According to transition-state theory on r2SCAN+rVV10, the reaction Ru(tmm)(CO)3 → Ru(tmm)(CO)2* + CO (Ru(tmm)(CO)3 = tricarbonyl(trimethylenemethane)ruthenium) at a full inhibitor layer of benzotriazole (bound by benzotriazole + OH* → C6H4N3* + H2O; 2.1 per nm²) on amorphous SiO2 with 4.1 OH per nm² (1.45 nm² cell, gas at 10 Pa) (remark: not checked against measurements; an unconfirmed saddle; one patch of a glass that a learned potential made; the slab has a lower form; with estimated vibrations) has a base-10 logarithm of the per-site net rate in s⁻¹ at 150 °C, assuming no competing reactions of -18.9, a base-10 logarithm of the per-site net rate in s⁻¹ at 250 °C, assuming no competing reactions of -15.6 and a base-10 logarithm of the per-site net rate in s⁻¹ at 350 °C, assuming no competing reactions of -13.4.